Simulation summary

Within r2SCAN+rVV10, a film of BeSe(110) [F-43m] on PbTiO3(100) [P4mm] is found to have an ideal work of separation (W_sep) of 0.690 J/m², a minimum interfacial distance of 1.52 Å and an interface dipole of 1.43 eV.
Within r2SCAN+rVV10, a film of Nb2GaC(0001) [P63/mmc] on SrCl2(111) [Fm-3m] (remark: this method failed a lab check: work of separation) is found to have an ideal work of separation (W_sep) of 0.935 J/m².